DFT results

VASP (PBE, k-mesh) run on OV (q = 0) in 3C-SiC with strain components (0%, 0%, −1%) finished: zero-phonon line = 1.060 eV, Huang-Rhys factor S = 1.24, Stark dipole along z = -1.10 D
VASP (PBEsol) run on ZnTe doped to 10^16.7 cm⁻³ with copper and grown at 900 °C with the anion chemical potential a fraction 0.75 of the way from the anion-poor to the anion-rich limit finished: log10 of the holes per cm³ = 18.96, acceptor level = 0.0622 eV, log10 of the compensating charge per cm³ = 12.6, log10 of the solubility per cm³ = 20.39, supersaturation = -1.21 eV
r²SCAN run on CaAl2Si2 (P-3m1) finished: density = 2.37 g/cm³, energy above competing phases = -69 meV/atom, cohesive energy = 4.08 eV/atom, states at Fermi level = 0.09 per eV per atom
r²SCAN run on MnCu3Be4 (Im-3m) finished: largest atomic moment = 2.92 μB, magnetisation = 0.00 T, size of the spin polarisation at Fermi level = 0.0 %, lead of parallel spins over the best other order = -97 meV per magnetic atom
r2SCAN+rVV10 run on Cd3SiO5 (P4/nmm) finished: energy of formation = -1.9 eV/atom
r²SCAN run on ordered LiSr0.5Ca0.5N (P2_1/m), species: Li finished: energy to give off solid Li = 0.47 eV per Li atom, mass that the first step gives off as Li = 4.1 %
RPBE run on Rh3Ru/Ir(111) (ε = +2%) finished: d-band centre = -1.75 eV, lowest exchange energy with the second layer = -0.35 eV, height of OH above the scaling line = -0.09 eV
r2SCAN+rVV10 run on GaThTe (P4/nmm) finished: volume = 27 Å³/atom
r2SCAN+rVV10 run on BaCd2I6 (Cmmm) finished: volume = 44 Å³/atom
r²SCAN run on epsilon-Cu3Sb (Pmmn) finished: volume = 15 Å³/atom
an estimate of Eu²⁺'s light (r2SCAN+U ΔSCF and a learned potential's force constants) run on SrHCl (P4/nmm) finished: estimated Stokes shift of Eu²⁺ = 0.60 eV, estimated width of Eu²⁺'s emission band at 300 K = 350 meV
G₀W₀@r2SCAN run on Li3MgTaO5 (P-1) finished: least direct gap by G0W0 from r2SCAN = 6.98 eV, excess of the least direct gap over the band gap by G0W0 from r2SCAN = 0.10 eV
PBE run on ScInSn (I4_1/amd) finished: energy of formation = -0.4 eV/atom
PET-MAD, on structures that it relaxed and DFT didn't run on ZrTcP (11-21) surface (P-62m) (remark: on the ZrP side of (11−21), nearest to Tc) finished: barrier to splitting adsorbed N2 by a learned potential, which relaxed the structures = 1.02 eV, transition-state energy for splitting N2 by a learned potential, which relaxed the structures = -0.16 eV, energy of N2's fragments side by side by a learned potential, which relaxed the structures = -2.08 eV
r2SCAN+rVV10 run on Tl2CdCl4 (Fd-3m) finished: energy of formation = -1.2 eV/atom
VASP (PBEsol) run on CuScO2 doped to 10^19.3 cm⁻³ with magnesium, grown at 550 °C in 10^−1.5 bar of hydrogen with anion and copper shares of 0.53 and 1 respectively, and subsequently annealed at 550 °C (remark: hydrogen from H2 or its compound with the anion, whichever gives it the lower chemical potential) finished: acceptor level = 0.256 eV